DFT results

formula  space group  case  theory  remark  result
Ni4SiGe3  Pmn21  +1% uniaxial strain along [001]  DFT-PBEsol  -  DOS near E$_{F}$ (about ±0.4 eV) 0.293 states/eV per atom
spinel CuRh$_{2}$Se$_{4}$  -  -0.5% biaxial strain in the (110) plane  DFT-PBE  doubtful: the average over energy may be far from the value at the Fermi level itself, and can even change the other way  DOS near E$_{F}$ (about ±0.4 eV) 0.442 states/eV per atom
TiIr2NbO8  Cmmm  on the lattice of TiV2NbO8  DFT-r2SCAN  -  DOS near E$_{F}$ (about ±0.4 eV) 0.346 states/eV per atom
trigonal CrTi$_{4}$NbN$_{6}$  #164  +1% uniaxial strain along [0001]  DFT-PBEsol  doubtful  DOS near E$_{F}$ (about ±0.4 eV) 0.441 states/eV per atom; highest spin magnetic moment among all atomic sites 2.144 Bohr magnetons; strain energy 1.053 meV/atom
312 MAX phase Ti$_{3}$C$_{2}$Ge  -  -  DFT-r2SCAN  -  DOS near E$_{F}$ (about ±0.4 eV) 0.305 states/eV per atom
monoclinic Nb$_{2}$TiVO$_{8}$  #8  -  DFT-PBE  -  DOS near E$_{F}$ (about ±0.4 eV) 0.396 states/eV per atom; spin polarization around the Fermi energy 52.41 %; highest spin magnetic moment among all atomic sites 1.684 Bohr magnetons
rhombohedral AuCuSn$_{2}$  #148  +1% biaxial strain in the (0001) plane  PBE+D3(BJ)  -  DOS near E$_{F}$ (about ±0.4 eV) 0.325 states/eV per atom
hexagonal LiCo$_{6}$Bi$_{4}$  #187  -  WC  doubtful: the average over energy may be far from the value at the Fermi level itself, and can even change the other way  DOS near E$_{F}$ (about ±0.4 eV) 1.050 states/eV per atom
orthorhombic RuCuAl$_{2}$  #38  -3% biaxial strain in the (001) plane  DFT-PBEsol  -  DOS near E$_{F}$ (about ±0.4 eV) 0.334 states/eV per atom; strain energy 16.43 meV/atom; average in-plane stress (tensile positive) -6.561 GPa
Fe2PtPd  Pmm2  no spin  DFT (LDA)  -  DOS near E$_{F}$ (about ±0.4 eV) 1.899 states/eV per atom
orthorhombic PdS$_{2}$  #61  -  DFT-PBE  -  DOS near E$_{F}$ (about ±0.4 eV) 0.221 states/eV per atom
Al4N3As  P3m1  on the lattice of Al4N3P  PBE+D3(BJ)  doubtful: a control may not isolate what it is meant to, or may not be quite as described  DOS near E$_{F}$ (about ±0.4 eV) 0.157 states/eV per atom